[PBEsol on HSE06 geometries] 4H-SiC, rhodium interstitial (Rh_i), 4H polytype, charge 0, spin 1/2, about C1 symmetry, nucleus: Si with 4 C at 1.85 to 2.03 Å and 1 Rh at 2.26 Å, 1.97 Å from the atom with the most spin: ∫(ρ↑ − ρ↓) dV over the atom's Voronoi cell = 0.009 electrons
[HSE06 hybrid DFT] HfO2 in Pca21, indium incorporated on the hafnium sublattice (In_Hf), charge +1, spin 1, about C1 symmetry, nucleus: Hf with 7 O at 2.03 to 2.18 Å, 3.16 Å from the atom with the most spin (remark: a lower, rearranged state exists; the electron may be partly the host's own): ∫(ρ↑ − ρ↓) dV over the atom's Voronoi cell = -0.024 electrons, s contribution to the site's PAW-sphere spin magnetisation = -0.001 electrons, net p-electron spin within the atom's projector augmented-wave sphere = -0.001 electrons, atomic d spin population ρd (PAW sphere) = -0.023 electrons